a hydrogen-like model (on r2SCAN+rVV10's band mass) run on AcMg3Sb3 (R-3), Zn dopant on an Ac site (ZnAc) (remark: a hydrogen-like estimate) finished: zinc acceptor ionization energy = 0.02 eV, min(ET − EV, EC − ET) for the deepest defect level = 0.02 eV